First-principles data

We ran transition-state theory on r2SCAN+rVV10 on the reaction PH3(g) → PH2* + H* (dissociative adsorption; PH2 goes to the Ga atom and H to the Bi atom) at two bonded surface atoms (bare Ga and bare Bi) on clean GaAs (110) (in-plane supercell area 1.35 nm²) (remark: this method missed its lab check on barriers; a higher saddle may lie on the way) and found that its log10 of the rate of crossing the barrier in s⁻¹ (from the gas at 1 Torr, per free site, 400 °C) is -3.1, its log10 of the rate of crossing the barrier in s⁻¹ (from the gas at 1 Torr, per free site, 550 °C) is -2.0, its log10 of the rate of crossing the barrier in s⁻¹ (from the gas at 1 Torr, per free site, 700 °C) is -1.1, its log10 of the rate constant of crossing the barrier in s⁻¹ (from the adsorbed state, 400 °C) is 1.9, its log10 of the rate constant of crossing the barrier in s⁻¹ (from the adsorbed state, 550 °C) is 3.9 and its log10 of the rate constant of crossing the barrier in s⁻¹ (from the adsorbed state, 700 °C) is 5.4.
When the reaction O-WCl4* + H2 → O-WHCl3* + HCl (co-reactant's ligand exchange; following O-H* + WCl5 → O-WCl4* + HCl; the grafted W is bonded to one O and one OH of the surface) on α-cristobalite SiO2(101) with 4.9 single silanols per nm² (1.63 nm² cell) is calculated with transition-state theory on RPBE//r2SCAN+rVV10 (remark: r2SCAN+rVV10 missed its lab check on barriers), the log10 of the rate of crossing the barrier in s⁻¹ (from the gas at 1 Torr, per free site, 100 °C) is -7.5, the log10 of the rate of crossing the barrier in s⁻¹ (from the gas at 1 Torr, per free site, 200 °C) is -4.9, the log10 of the rate of crossing the barrier in s⁻¹ (from the gas at 1 Torr, per free site, 300 °C) is -3.2 and the log10 of the rate of crossing the barrier in s⁻¹ (from the gas at 1 Torr, per free site, 400 °C) is -2.1.
When the reaction H2O(g) + CH3* → OH* + CH4(g) (exchange with a surface group; the molecule's H atom bonds to the surface group's C atom, and the rest of the molecule stays on the surface) at a surface In atom on otherwise H-terminated InN(0001) (3/4 ML H, with an H-terminated In neighbour, 1.30 nm² supercell) is calculated with transition-state theory on HSE06-D3(BJ)//r2SCAN+rVV10 (remark: not checked against measurements), the log10 of the rate of crossing the barrier in s⁻¹ (from the gas at 1 Torr, per free site, 400 °C) is 3.9, the log10 of the rate of crossing the barrier in s⁻¹ (from the gas at 1 Torr, per free site, 550 °C) is 3.6, the log10 of the rate of crossing the barrier in s⁻¹ (from the gas at 1 Torr, per free site, 700 °C) is 3.4, the log10 of the rate constant of crossing the barrier in s⁻¹ (from the adsorbed state, 400 °C) is 7.1, the log10 of the rate constant of crossing the barrier in s⁻¹ (from the adsorbed state, 550 °C) is 8.1 and the log10 of the rate constant of crossing the barrier in s⁻¹ (from the adsorbed state, 700 °C) is 8.7.
We ran transition-state theory on HSE06-D3(BJ)//r2SCAN+rVV10 on the reaction O-H* + SiH4 → O-SiH3* + H2 (first ligand exchange) on hydroxylated monoclinic HfO2(-111), with 2.3 terminal OH and 2.3 bridging OH per nm² (1.31 nm² cell) (remark: r2SCAN+rVV10 missed its lab check on barriers; the saddle may be that of another motion; this method's largest rise lies between other states) and found that its log10 of the rate of crossing the barrier in s⁻¹ (from the gas at 1 Torr, per free site, 100 °C) is 2.4, its log10 of the rate of crossing the barrier in s⁻¹ (from the gas at 1 Torr, per free site, 200 °C) is 2.1, its log10 of the rate of crossing the barrier in s⁻¹ (from the gas at 1 Torr, per free site, 300 °C) is 1.9, its log10 of the rate of crossing the barrier in s⁻¹ (from the gas at 1 Torr, per free site, 400 °C) is 1.8, its log10 of the rate constant of crossing the barrier in s⁻¹ (from the adsorbed state, 100 °C) is 6.6 and its log10 of the rate constant of crossing the barrier in s⁻¹ (from the adsorbed state, 200 °C) is 7.9.
We ran transition-state theory on RPBE//r2SCAN+rVV10 on the ligand transfer F* + In(CH3)3 → CH3* + InF(CH3)2, which hands CH3 to a top Zr atom (originally bonded to 6 F) on (100)-oriented β-ZrF4 surface (1.54 nm² slab cell) (remark: r2SCAN+rVV10 missed its lab check on barriers; a lower path may exist; the products lie above the transition state) and found that its log10 of the rate of crossing the barrier in s⁻¹ (from the gas at 1 Torr, per free site, 150 °C) is -11.6, its log10 of the rate of crossing the barrier in s⁻¹ (from the gas at 1 Torr, per free site, 250 °C) is -9.7 and its log10 of the rate of crossing the barrier in s⁻¹ (from the gas at 1 Torr, per free site, 350 °C) is -8.4.
We ran transition-state theory on RPBE//r2SCAN+rVV10 on the etch step (*Ge)Si(OH)3 + H2O(g) → *GeH + Si(OH)4(g) (H2O breaking the last Si-Ge back bond) on Ge(111) surface with each topmost Ge atom bonded to one H atom (A_cell = 1.25 nm²) (remark: r2SCAN+rVV10 missed its lab check on barriers) and found that its log10 of the rate of crossing the barrier in s⁻¹ (from the gas at 1 Torr, per free site, 25 °C) is -16.0, its log10 of the rate of crossing the barrier in s⁻¹ (from the gas at 1 Torr, per free site, 250 °C) is -8.3, its log10 of the rate of crossing the barrier in s⁻¹ (from the gas at 1 Torr, per free site, 600 °C) is -4.1 and its log10 of the rate constant of crossing the barrier in s⁻¹ (from the adsorbed state, 25 °C) is -7.6.
When the reaction SbH3(g) → SbH2* + H* (dissociative adsorption) at the two atoms of the upper terrace's last dimer (bare Si and bare Si) on otherwise H-covered Si(001)-2×1 with rebonded SB steps (4.73 nm² cell) is calculated with transition-state theory on HSE06-D3(BJ)//r2SCAN+rVV10 with a CCSD(T) cluster correction (remark: r2SCAN+rVV10 missed its lab check on barriers; a barrierless path may exist; a lower path may exist), the log10 of the rate of crossing the barrier in s⁻¹ (from the gas at 1 Torr, per free site, 400 °C) is 2.6, the log10 of the rate of crossing the barrier in s⁻¹ (from the gas at 1 Torr, per free site, 600 °C) is 2.6, the log10 of the rate of crossing the barrier in s⁻¹ (from the gas at 1 Torr, per free site, 800 °C) is 2.7, the log10 of the rate of crossing the barrier in s⁻¹ (from the gas at 1 Torr, per free site, 1000 °C) is 2.8 and the log10 of the rate constant of crossing the barrier in s⁻¹ (from the adsorbed state, 400 °C) is 11.5.
We ran transition-state theory on r2SCAN+rVV10 on the etch step *GaBr + HBr(g) → *GaBr-Br + H (on 1 Sb), where Br is shared with Ga (HBr splitting its H-Br bond; once the site has reacted with 1 HBr) on clean GaSb(110) (A_cell = 1.58 nm²) (remark: not checked against measurements; a barrierless path may exist; a higher saddle may lie on the way; the molecule first splits at other atoms; the saddle covers only a later part of the step) and found that its log10 of the rate of crossing the barrier in s⁻¹ (from the gas at 1 Torr, per free site, 250 °C) is 4.6, its log10 of the rate of crossing the barrier in s⁻¹ (from the gas at 1 Torr, per free site, 600 °C) is 3.9, its log10 of the rate constant of crossing the barrier in s⁻¹ (from the start of the path, 25 °C) is -2.7, its log10 of the rate constant of crossing the barrier in s⁻¹ (from the start of the path, 250 °C) is 3.9 and its log10 of the rate constant of crossing the barrier in s⁻¹ (from the start of the path, 600 °C) is 7.4.
When the reaction NH3(g) + CH3* → NH2* + CH4(g) (exchange with a surface group; the molecule's H atom bonds to the surface group's C atom, and the rest of the molecule stays on the surface) at a surface Ga atom on clean GaN(10-10) apart from one In atom occupying the nearest like top-layer site not bonded to the site (with an H-terminated N neighbour, 1.32 nm² supercell) is calculated with transition-state theory on rev-vdW-DF2//r2SCAN+rVV10 (remark: not checked against measurements; a higher saddle may lie on the way; the barrier may be largely the molecule's release from another site; the saddle may be that of another motion), the log10 of the rate of crossing the barrier in s⁻¹ (from the gas at 1 Torr, per free site, 700 °C) is 2.9, the log10 of the rate of crossing the barrier in s⁻¹ (from the gas at 1 Torr, per free site, 900 °C) is 3.0, the log10 of the rate of crossing the barrier in s⁻¹ (from the gas at 1 Torr, per free site, 1100 °C) is 3.1, the log10 of the rate constant of crossing the barrier in s⁻¹ (from the adsorbed state, 700 °C) is 7.1, the log10 of the rate constant of crossing the barrier in s⁻¹ (from the adsorbed state, 900 °C) is 8.4 and the log10 of the rate constant of crossing the barrier in s⁻¹ (from the adsorbed state, 1100 °C) is 9.3.
When the reaction N-AlMeCl* + N2H4 → N-AlCl(NHNH2)* + CH4 (co-reactant's ligand exchange; following N-H* + AlMe2Cl → N-AlMeCl* + CH4; the grafted Al is bonded to one N and two NH2 of the surface) on β-Si3N4(0001) surface with 6.0 NH2/nm² and 6.0 NH/nm² (A_cell = 1.50 nm²) is calculated with transition-state theory on rev-vdW-DF2//r2SCAN+rVV10 (remark: r2SCAN+rVV10 missed its lab check on barriers), the log10 of the rate of crossing the barrier in s⁻¹ (from the gas at 1 Torr, per free site, 100 °C) is -9.5, the log10 of the rate of crossing the barrier in s⁻¹ (from the gas at 1 Torr, per free site, 200 °C) is -7.2, the log10 of the rate of crossing the barrier in s⁻¹ (from the gas at 1 Torr, per free site, 300 °C) is -5.7, the log10 of the rate of crossing the barrier in s⁻¹ (from the gas at 1 Torr, per free site, 400 °C) is -4.6, the log10 of the rate constant of crossing the barrier in s⁻¹ (from the adsorbed state, 100 °C) is -5.5 and the log10 of the rate constant of crossing the barrier in s⁻¹ (from the adsorbed state, 200 °C) is -2.0.
When the reaction SiH2Cl2(g) → SiH2Cl* + Cl* (dissociative adsorption; SiH2Cl goes to the Ge atom and Cl to the B atom) at the two atoms of one dimer (bare Ge and bare B) on otherwise hydrogen-covered germanium (001)-(2×1) surface (in-plane supercell area 2.56 nm²) is calculated with transition-state theory on HSE06-D3(BJ)//r2SCAN+rVV10 with a ωB97M-V cluster correction (remark: r2SCAN+rVV10 missed its lab check on barriers), the log10 of the rate of crossing the barrier in s⁻¹ (from the gas at 1 Torr, per free site, 300 °C) is -0.5, the log10 of the rate of crossing the barrier in s⁻¹ (from the gas at 1 Torr, per free site, 400 °C) is -0.3, the log10 of the rate of crossing the barrier in s⁻¹ (from the gas at 1 Torr, per free site, 500 °C) is 0.0, the log10 of the rate constant of crossing the barrier in s⁻¹ (from the adsorbed state, 300 °C) is 6.2, the log10 of the rate constant of crossing the barrier in s⁻¹ (from the adsorbed state, 400 °C) is 7.0 and the log10 of the rate constant of crossing the barrier in s⁻¹ (from the adsorbed state, 500 °C) is 7.6.
When the reaction NH2N(CH3)2(g) → NH2* + N(CH3)2* (dissociative adsorption; NH2 goes to the Al rest atom and N(CH3)2 to the Al adatom) at an adatom and the nearest rest atom (bare Al and bare Al) on clean (0001) surface of AlN with aluminum adatoms in a 2×2 pattern (A_cell = 1.00 nm²) is calculated with transition-state theory on HSE06-D3(BJ)//r2SCAN+rVV10 (remark: r2SCAN+rVV10 missed its lab check on barriers), the log10 of the rate of crossing the barrier in s⁻¹ (from the gas at 1 Torr, per free site, 1600 °C) is 4.5, the log10 of the rate constant of crossing the barrier in s⁻¹ (from the adsorbed state, 1100 °C) is 10.8, the log10 of the rate constant of crossing the barrier in s⁻¹ (from the adsorbed state, 1350 °C) is 11.2 and the log10 of the rate constant of crossing the barrier in s⁻¹ (from the adsorbed state, 1600 °C) is 11.5.
We ran transition-state theory on rev-vdW-DF2//r2SCAN+rVV10 on the etch step CHF3(g) → CF2 (on 1 C and 1 Si) + F (on 1 Si) + H (on 1 C) (CHF3 breaking its C-F bond) on bare (11-20) face of 4H-SiC (1.07 nm² slab cell) (remark: not checked against measurements; other bonds change too) and found that its log10 of the rate of crossing the barrier in s⁻¹ (from the gas at 1 Torr, per free site, 250 °C) is 4.2, its log10 of the rate of crossing the barrier in s⁻¹ (from the gas at 1 Torr, per free site, 600 °C) is 3.5, its log10 of the rate constant of crossing the barrier in s⁻¹ (from the adsorbed state, 25 °C) is 11.5, its log10 of the rate constant of crossing the barrier in s⁻¹ (from the adsorbed state, 250 °C) is 11.9 and its log10 of the rate constant of crossing the barrier in s⁻¹ (from the adsorbed state, 600 °C) is 12.2.
We ran transition-state theory on HSE06-D3(BJ)//r2SCAN+rVV10 on the ligand transfer F* + BBr3 → Br* + BFBr2, which hands Br to a top Hf atom (originally bonded to 6 F) on amorphous HfF4 (1.39 nm² slab cell) (remark: r2SCAN+rVV10 missed its lab check on barriers; one site of one small amorphous model) and found that its log10 of the rate of crossing the barrier in s⁻¹ (from the gas at 1 Torr, per free site, 150 °C) is 3.8, its log10 of the rate of crossing the barrier in s⁻¹ (from the gas at 1 Torr, per free site, 250 °C) is 3.2 and its log10 of the rate of crossing the barrier in s⁻¹ (from the gas at 1 Torr, per free site, 350 °C) is 2.7.
We ran transition-state theory on HSE06-D3(BJ)//r2SCAN+rVV10 on the reaction GaCl3(g) + H* → GaCl2* + HCl(g) (exchange with a surface group; the molecule's Cl atom bonds to the surface group's H atom, and the rest of the molecule stays on the surface) at a surface P atom on H-covered InP(001)-2×2 (one H per dimer, 1.39 nm² cell) (remark: not checked against measurements; the products lie above the transition state; the saddle may be that of another motion) and found that its log10 of the rate of crossing the barrier in s⁻¹ (from the gas at 1 Torr, per free site, 700 °C) is 3.2, its log10 of the rate constant of crossing the barrier in s⁻¹ (from the adsorbed state, 400 °C) is -0.4, its log10 of the rate constant of crossing the barrier in s⁻¹ (from the adsorbed state, 550 °C) is 2.1 and its log10 of the rate constant of crossing the barrier in s⁻¹ (from the adsorbed state, 700 °C) is 3.9.
We ran transition-state theory on r2SCAN+rVV10 on the reaction Si2H6(g) → SiH3* + SiH3* (dissociative adsorption; SiH3 goes to the Ga atom and SiH3 to the As atom) at a threefold atom at the trench's edge and the dimer atom that it bears (bare Ga and bare As) on clean GaAs(001)-β2(2×4) (in-plane supercell area 2.55 nm²) (remark: this method missed its lab check on barriers) and found that its log10 of the rate of crossing the barrier in s⁻¹ (from the gas at 1 Torr, per free site, 400 °C) is -4.9, its log10 of the rate of crossing the barrier in s⁻¹ (from the gas at 1 Torr, per free site, 550 °C) is -3.6, its log10 of the rate of crossing the barrier in s⁻¹ (from the gas at 1 Torr, per free site, 700 °C) is -2.7, its log10 of the rate constant of crossing the barrier in s⁻¹ (from the adsorbed state, 400 °C) is 1.6, its log10 of the rate constant of crossing the barrier in s⁻¹ (from the adsorbed state, 550 °C) is 3.6 and its log10 of the rate constant of crossing the barrier in s⁻¹ (from the adsorbed state, 700 °C) is 5.0.
We ran transition-state theory on HSE06-D3(BJ)//r2SCAN+rVV10 on the ligand transfer F* + SiH2Cl2 → Cl* + SiH2FCl, which hands Cl to a top Al atom (originally bonded to 3 O and 3 F) on fluorinated α-Al2O3(0001), with 15.3 F per nm² (1.37 nm² cell) (remark: r2SCAN+rVV10 missed its lab check on barriers; a surface atom is also pulled from its site) and found that its log10 of the rate of crossing the barrier in s⁻¹ (from the gas at 1 Torr, per free site, 150 °C) is -31.6, its log10 of the rate of crossing the barrier in s⁻¹ (from the gas at 1 Torr, per free site, 250 °C) is -25.3, its log10 of the rate of crossing the barrier in s⁻¹ (from the gas at 1 Torr, per free site, 350 °C) is -20.9, its log10 of the rate constant of crossing the barrier in s⁻¹ (from the adsorbed state, 150 °C) is -24.7, its log10 of the rate constant of crossing the barrier in s⁻¹ (from the adsorbed state, 250 °C) is -17.6 and its log10 of the rate constant of crossing the barrier in s⁻¹ (from the adsorbed state, 350 °C) is -12.9.
We ran transition-state theory on RPBE//r2SCAN+rVV10 on the etch step CF4(g) → CF3 (on 2 Zr) + F (on 1 Zr) (CF4 breaking its C-F bond) on pristine ZrN(100) surface (1.36 nm² slab cell) (remark: not checked against measurements; its electronic state is in doubt) and found that its log10 of the rate of crossing the barrier in s⁻¹ (from the gas at 1 Torr, per free site, 25 °C) is -11.1, its log10 of the rate of crossing the barrier in s⁻¹ (from the gas at 1 Torr, per free site, 250 °C) is -4.9 and its log10 of the rate of crossing the barrier in s⁻¹ (from the gas at 1 Torr, per free site, 600 °C) is -1.3.
We ran transition-state theory on rev-vdW-DF2//r2SCAN+rVV10 on the reaction O-Sn(tBu)(NMe2)2* + H2O → O-Sn(tBu)(NMe2)(OH)* + HNMe2 (co-reactant's ligand exchange; following O-H* + Sn(tBu)(NMe2)3 → O-Sn(tBu)(NMe2)2* + HNMe2; the grafted Sn is bonded to one O of the surface) on hydroxylated rutile SnO2(110), with 4.7 terminal OH and 4.7 bridging OH per nm² (1.29 nm² cell) (remark: r2SCAN+rVV10 missed its lab check on barriers; a lower path may exist; sensitive to the slab's thickness) and found that its log10 of the rate of crossing the barrier in s⁻¹ (from the gas at 1 Torr, per free site, 100 °C) is 4.3, its log10 of the rate of crossing the barrier in s⁻¹ (from the gas at 1 Torr, per free site, 200 °C) is 3.8, its log10 of the rate of crossing the barrier in s⁻¹ (from the gas at 1 Torr, per free site, 300 °C) is 3.5, its log10 of the rate of crossing the barrier in s⁻¹ (from the gas at 1 Torr, per free site, 400 °C) is 3.4, its log10 of the rate constant of crossing the barrier in s⁻¹ (from the adsorbed state, 100 °C) is 8.9 and its log10 of the rate constant of crossing the barrier in s⁻¹ (from the adsorbed state, 200 °C) is 9.9.
We ran transition-state theory on RPBE//r2SCAN+rVV10 on the reaction NH2(g) + H* → NH3(g) (abstraction by a radical) at a surface C atom on H-covered diamond(001)-2×1 (1.01 nm² cell) (remark: r2SCAN+rVV10 missed its lab check on barriers) and found that its log10 of the rate of crossing the barrier in s⁻¹ (from the gas at 1 Torr, per free site, 700 °C) is 2.4, its log10 of the rate of crossing the barrier in s⁻¹ (from the gas at 1 Torr, per free site, 900 °C) is 2.7 and its log10 of the rate of crossing the barrier in s⁻¹ (from the gas at 1 Torr, per free site, 1100 °C) is 3.0.
When the etch step CCl4(g) → CCl3 (on 1 Sr) + Cl (on 2 Sr), where the CCl3 is held only through its Cl, with no bond from its C to the surface (CCl4 breaking its C-Cl bond) on tetragonal SrTiO3(001) (clean, SrO-terminated) (1.21 nm² slab cell) is calculated with transition-state theory on HSE06-D3(BJ)//r2SCAN+rVV10 (remark: not checked against measurements; a structure isn't fully relaxed; the path was followed in a higher electronic state), the log10 of the rate of crossing the barrier in s⁻¹ (from the gas at 1 Torr, per free site, 250 °C) is -4.0, the log10 of the rate of crossing the barrier in s⁻¹ (from the gas at 1 Torr, per free site, 600 °C) is -1.2, the log10 of the rate constant of crossing the barrier in s⁻¹ (from the adsorbed state, 25 °C) is -10.6, the log10 of the rate constant of crossing the barrier in s⁻¹ (from the adsorbed state, 250 °C) is -0.3 and the log10 of the rate constant of crossing the barrier in s⁻¹ (from the adsorbed state, 600 °C) is 5.2.